fluorinated monoclinic HfO2(001), with 7.6 bridging F per nm², then modified (added HF: 5.7 per nm²), recoil ejection of H2O from the surface, kick along the outward normal to the group H2O as a whole, which has 1 O-Hf bond to the surface and whose O lies 0.31 Å below the highest atom, 1.06 nm² cell at 0 K, one trajectory after a recoil of 1.552 eV by r2SCAN molecular dynamics (remark: may be off, as the trajectory didn't conserve energy well) => greatest force pulling the H2O back 1.09 eV/Å, rise of the H2O at the greatest force 0.46 Å, angle of its flight from the normal (as the H2O comes clear) 8 degrees, kinetic energy of its lateral motion (as the H2O comes clear) 0.01 eV, kinetic energy of its rotation and vibration (as the H2O comes clear) 0.00 eV, kinetic energy of the slab (as the H2O comes clear) 0.22 eV
gas-phase dissociative ionization e⁻ + Nb(O)Et3 → Nb(O)Et2 + C2H5⁺ + 2 e⁻ by ωB97M-V//ωB97X-D3(BJ) (remark: not checked against measurements) => thermochemical threshold energy at 0 K 10.63 eV
initially bare Si(111), with adatoms and rest atoms (2×2), then modified (added H: 2.6 per nm²), recoil ejection of SiH from the surface, whole SiH group kicked along the outward surface normal, 3 Si–Si bonds to the surface, group's Si atom 2.86 Å below the topmost atom, 1.54 nm² cell, 0 K by r2SCAN molecular dynamics (remark: not checked against measurements) => outward kinetic energy left to the SiH once it has escaped (estimated after a recoil of 8.937 eV) 0.17 eV, outward kinetic energy left to the SiH once it has escaped (estimated after a recoil of 10.09 eV) 1.75 eV
ordered Hf0.5Zr0.5O2 (space group No. 7), W_{Hf}-O_{i} complex, polar orthorhombic phase, Hf and Zr in alternate (001) planes, charge -2, spin 1, about C1 symmetry, nucleus: O with 1 W at 2.01 Å, 1 Zr at 2.11 Å and 1 Hf at 2.15 Å, 2.01 Å from the atom with the most spin by HSE06 hybrid DFT => principal ¹⁷O hyperfine value (smallest in size) 2.16 MHz, principal ¹⁷O hyperfine value (middle in size) -2.37 MHz, principal ¹⁷O hyperfine value (largest in size) 6.23 MHz, core-polarization part of the isotropic ¹⁷O hyperfine coupling 1.57 MHz
the reaction O2* → 2 O* on Ir(211) precovered with 1.6 hfac per nm², 1.82 nm² cell, hfac: hexafluoroacetylacetonate by optB88-vdW//rev-vdW-DF2 (remark: the same calculation in rev-vdW-DF2 missed its lab check on clean surfaces' barriers) => activation barrier from the adsorbed reactant 0.00 eV, reverse activation barrier from the separately adsorbed products 1.99 eV
a 2-atom Pd cluster on bare GaAs(110), unreacted with the surface by r2SCAN+rVV10 (remark: this method missed its lab check; an atom lies within the surface) => energy of the heaped or upright form less the flat-lying form 0.69 eV
4H-SiC, C_{i}-O_{i} complex, overall spin moment 1 μB when the defect charge is -1, 0 μB when it is -2 by HISS (remark: this method missed its lab check) => transition level above valence band (-1/-2) 3.38 eV, transition level below conduction band (-1/-2) 0.31 eV
iridium silicide (IrSi) (space group No. 62), Ga_{Si}, chemical potentials bounded by the elemental phases or spontaneous vacancy formation, competing compounds not considered by optB86b-vdW on r2SCAN geometries (remark: not checked against measurements) => solution energy (Ir-rich, Ga from bulk Ga) -0.49 eV, solution energy (Si-rich, Ga from bulk Ga) 0.80 eV
dissociation of adsorbed AlH(CH3)2 into adsorbed AlH(CH3) and CH3 on the Al/Rh-terminated RhAl(110) surface bearing 5.9 Cl atoms per nm², 1.01 nm² surface supercell by rev-vdW-DF2 (remark: this method puts whole depositions too far uphill; a bond is so stretched that an adsorbate may be little more than its pieces; the layer rearranges into a higher form than its reference, and a lower one may exist; it may split as it lands) => reaction energy (each species adsorbed separately) -0.08 eV
Ge_2Si≡Ge• near SiO2 on relaxed Si0.25Ge0.75(001), 0.5 Å into the Si0.25Ge0.75 from interface 2, total charge 0, reaction: Ge• + HCl → Ge-Cl + H by LC-ωPBE (remark: one path at one site in one model; a route with other bond changes is lower; not checked against measurements) => energy of the transition state relative to the neutral dangling bond alone and HCl in the gas 1.51 eV
pristine wurtzite ZnO(10-10), surface O atom (bonded to 2 Zn, and to Mo of the adsorbate; level with the adsorbate-free surface's top heavy atom) beside intact adsorbed MoF6, surface coverage 0.75 nm⁻² by HSE06 ΔSCF on r2SCAN+rVV10 geometries (remark: its lab check passed, but had no case like this; at best metastable, as a reacted form is lower; a bond of the surface opens; less sure, as electrons probably drifted into a level that the hole pulls down) => core-level O 1s binding energy (from the vacuum level of the adsorbate-free surface, calibrated to one measured line) 536.91 eV, core-level O 1s binding-energy shift (relative to the substrate's own line) 1.54 eV
Ru(0001) with one hcp-bound O atom per four top-layer Ru atoms (2×2 periodicity), Si atom (bonded to H and 2 N, and to O and Ru of the surface) of intact adsorbed SiH2(NMe2)2, surface coverage 0.99 nm⁻² by RPBE ΔSCF on r2SCAN+rVV10 geometries (remark: its lab check passed, but had no case like this; at best metastable, as a reacted form is lower; a bond of the surface opens) => core-level Si 2p3/2 binding energy (from the Fermi level, calibrated to one measured line) 100.44 eV
zinc-blende Si0.5Ge0.5, vanadium interstitial, an ordered alloy, charge 0, spin 1/2, about C3v symmetry, nucleus: Si with 4 Ge at 2.39 to 2.40 Å, 4.6 Å from the atom with the most spin, mean of 6 alike by r2SCAN on HSE06 geometries (remark: the ground state is unsure) => net spin on the atom (in its Voronoi cell) -0.004 electrons
first transition state of OH⁻-driven Si-C bond cleavage in water for Si(OH)3-CH3, a cluster representing low-k organosilicate glass (OSG), 6 further explicit waters, etchant at 1 mol/L, associative path; at this point: Si-O forms and H transfer by ωB97M-V/SMD//B3LYP-D4 => Si-C Wiberg bond order (bond to the leaving group) 0.79, intrinsic atomic orbital charge on the central Si 1.79 e, intrinsic atomic orbital charge on the leaving C -0.92 e, Si-O Wiberg bond order (forming bond) 0.21
aqueous-phase Si–Br bond cleavage by H2O in a Si(SiH3)3–Br cluster representing silicon after halogen etching, associative pathway in pure water, 6 extra explicit H2O by ωB97M-V/SMD//B3LYP-D4 (remark: this method missed its lab check; no saddle was found, so a constrained structure stands in for it) => electronic energy of the first transition state relative to the separated reactants (Si-O forms) -25.1 kJ/mol
elementary step SiH2Cl2* → SiH2Cl* + Cl* on the Si termination of NbSi2(10-12) at 6.5 nm⁻² Br precoverage, 1.53 nm² surface supercell by harmonic transition-state theory on RPBE//rev-vdW-DF2 (remark: the surface itself rearranges; the layer rearranges into a higher form than its reference, and a lower one may exist; only an estimate, as no saddle converged) => log10 of the backward rate constant in s⁻¹ (300 °C, per site at unit coverages) 6.4, log10 of the reaction probability per collision from the gas (300 °C, if the layer doesn't block it) -24.4
parallel bilayer of MgCl2 in AbC CaB stacking, stacking order: bottom → top, anions: uppercase by HSE06-D3(BJ) on r2SCAN+rVV10 geometries (remark: not checked against measurements; sensitive to the layer spacing, which this method didn't relax) => energy relative to AbC AbC stacking 52.95 meV per unit cell
reaction HF* → F* + H* on Ru/Si-terminated CsCl-type RuSi(110) precovered with 14.4 F per nm², 0.97 nm² surface supercell by r2SCAN+rVV10//rev-vdW-DF2 (remark: the same calculation in rev-vdW-DF2 missed its lab check on clean surfaces' barriers; the layer has a lower arrangement that the search missed; the surface itself rearranges; counts from the reactant's rearranged layer; the search may have missed a lower arrangement of the layer; may include a further rebuilding of the surface; the layer is metastable; it binds differently on the clean surface) => energy of the transition state less that on the clean surface, both relative to the gas 0.59 eV
H interstitial in amorphous In-Sc-O (In:Sc = 5:1), mean of the values at the individual sites by HSE06 hybrid DFT (remark: a learned potential made the glass; not checked against measurements; leaves out levels buried in the valence band, so may be too shallow; some of its traps are shallow in r2SCAN, and may ionise in a larger cell) => filled Kohn-Sham defect level relative to the conduction band minimum (charge -1, as a hydroxyl beside two trapped electrons) -0.85 eV
Ru2Al3 intermetallic (space group No. 139), Ti_{Al}, lowest-energy inequivalent site by r2SCAN meta-GGA (remark: not checked against measurements) => solution energy (against bulk Ti and bulk Al) -0.49 eV
amorphous In-Zn oxide (In:Zn = 1:1), O atom (bonded to 3 In and 1 Zn at 1.95 to 2.32 Å), defect-free, quenched sample 5 by HSE06 on r2SCAN geometries (remark: such values missed their lab check; a learned potential made the glass) => quadrupole coupling C_Q of ¹⁷O 3.16 MHz
non-polar orthorhombic (Pbcn) Hf0.5Zr0.5O2 with Mg on 6.25% of the cation sites and Ta on 12.5% of the cation sites, stress-free, one quasi-random Hf13Zr13Ta4Mg2O64 cell by r2SCAN+rVV10 => effective coordination number of Mg 5.9, mean bond length of Mg 2.096 Å, effective coordination number of O 2.8, mean bond length of O 2.068 Å
Br:CdSe in the wurtzite (P6₃mc) structure at [Br] = 2.4×10²⁰ cm⁻³, i.e. 1.39% of the Se sites, neutral dopant repeated periodically, cell clamped at the dopant-free r2SCAN+rVV10 lattice, SO coupling ignored by r2SCAN meta-GGA (remark: not checked against measurements) => dopant scattering potential for electrons (rms matrix element times cell volume, between states 0.30 Å⁻¹ apart and 0.56 eV from the band edge) 99 eV Å³
MoSi2 (space group P6222), C40 structure, in tension along [0001], other stresses relaxed by r2SCAN meta-GGA (remark: treated as a metal, though r2SCAN gives it a small gap) => distance between the Si-Si neighbours that the load stretches most (at 0% tensile strain) 2.549 Å, distance between the Si-Si neighbours that the load stretches most (at 1% tensile strain) 2.567 Å, distance between the Si-Si neighbours that the load stretches most (at 2.5% tensile strain) 2.594 Å, distance between the Si-Si neighbours that the load stretches most (at 5% tensile strain) 2.639 Å, distance between the Si-Si neighbours that the load stretches most (at 7.5% tensile strain) 2.685 Å, distance between the Si-Si neighbours that the load stretches most (at 10% tensile strain) 2.731 Å